Simulation summary

- bilayer of α-In2Se3-type Ga2Te3 (fourfold side down) in AbBcA AcCbA stacking, stacking order: bottom → top, anions: uppercase: rev-vdW-DF2 (remark: not checked against measurements; rough, as the gap is nearly or fully closed; a layer's own planes slip at some shifts, so it may keep its form only by symmetry; sensitive to the choice of valence shells) E − E(AbBcA BaAcB) 107.73 meV per unit cell, d_int (distance between the layers' facing atomic planes) 4.121 Å